| crystal | space group | case | method | remark | hole mass (harmonic mean over directions) [m_e] |
|---|---|---|---|---|---|
| SnO$_2$ | C2/c, No. 15 | - | PBE | doubtful | 1.438 |
| RuO4 | C2/c | -1.5% biaxial strain in the (100) plane | r2SCAN | doubtful | 2.324 |